Simulation summary

* SbTeBr in P3m1: r2SCAN+rVV10 formation energy -0.39 eV per atom
* strontium palladium phosphide Sr₆PdP in C2/m, no. 12: r2SCAN+rVV10 formation energy -0.50 eV per atom
* samarium telluride SmTe₃ in Cmcm, no. 63: r2SCAN+rVV10 formation energy -1.14 eV per atom
* In₀.₅Ga₁.₅O₃ in R-3c, no. 167, randomly substituted solid solution: r2SCAN meta-GGA formation energy -1.97 eV per atom